According to DD-PBE0 on HSE06 geometries, carbon incorporated on the silicon sublattice complexed with germanium incorporated on the silicon sublattice in alpha-quartz silica (charge -1, spin 1/2, about C1 symmetry, nucleus: O with 1 Si at 1.60 Å and 1 Ge at 1.90 Å, 1.9 Å from the atom with the most spin) (remark: this charge is never the stable one; the sign means little, as η is near 1) has a ¹⁷O NQCC of -4.14 MHz.
According to r2SCAN on HSE06 geometries, manganese incorporated on the hafnium sublattice in monoclinic hafnia [P2_1/c] (charge -1, spin 2, about C1 symmetry, nucleus: O with 2 Hf at 1.99 to 2.06 Å and 1 Mn at 2.15 Å, 2.15 Å from the atom with the most spin) has a ¹⁷O NQCC of -1.07 MHz and a spin density integrated over the atom's Voronoi cell of 0.071 electrons.
At the PBEsol on HSE06 geometries level, magnesium incorporated on the zinc sublattice complexed with a native oxygen interstitial in IGZO [P2/m] (Ga and Zn ordered in rows, charge +1, spin 1/2, about Cs symmetry, nucleus: O with 1 O at 1.33 Å, 1 Mg at 2.12 Å and 1 In at 2.23 Å, part of the defect and with the most spin, mean of 2 alike) (remark: the sign means little, as η is near 1) shows a ¹⁷O NQCC of 12.4 MHz.
At the r2SCAN on HSE06 geometries level, a native oxygen interstitial in α-aluminum oxide [R-3c] (charge +2, spin 1, about C1 symmetry, nucleus: O with 4 Al at 1.91 to 2.18 Å and 1 O at 2.11 Å, 2.11 Å from the atom with the most spin) (remark: a lower, rearranged state exists; the ground state is unsure) shows a ¹⁷O NQCC of -7.24 MHz and a spin density integrated over the atom's Voronoi cell of 0.523 electrons.
At the PBEsol on HSE06 geometries level, nitrogen incorporated on the oxygen sublattice complexed with an oxygen vacancy in zircon-type hafnium silicate (charge +2, spin 1/2, about Cs symmetry, nucleus: O with 1 Si at 1.63 Å and 2 Hf at 2.14 to 2.19 Å, 2.95 Å from the atom with the most spin, mean of 2 alike) (remark: the sign means little, as η is near 1) shows a ¹⁷O NQCC of -2.40 MHz.
At the r2SCAN on HSE06 geometries level, an oxygen vacancy in monoclinic gallium(III) oxide (charge +1, spin 1/2, on the O site with 3 Ga at a mean 1.91 Å, about Cs symmetry, nucleus: O with 4 Ga at 1.87 to 2.07 Å, 1.87 Å from the atom with the most spin) (remark: this charge is never the stable one) shows a ¹⁷O NQCC of -2.58 MHz and a spin density integrated over the atom's Voronoi cell of 0.036 electrons.
At the DD-PBE0 on HSE06 geometries level, aluminum incorporated on the titanium sublattice complexed with an oxygen vacancy in rutile (titanium dioxide) (charge 0, spin 1/2, about C1 symmetry, nucleus: O with 3 Ti at 1.86 to 2.00 Å, 2.0 Å from the atom with the most spin) (remark: the sign means little, as η is near 1) shows a ¹⁷O NQCC of 1.07 MHz.
At the r2SCAN on HSE06 geometries level, chlorine incorporated on the oxygen sublattice in baddeleyite (zirconium dioxide) (charge 0, spin 1/2, on the O site with 3 Zr at a mean 2.09 Å, about C1 symmetry, nucleus: O with 4 Zr at 2.10 to 2.30 Å, 2.1 Å from the atom with the most spin) shows a ¹⁷O NQCC of -0.39 MHz and a spin density integrated over the atom's Voronoi cell of 0.067 electrons.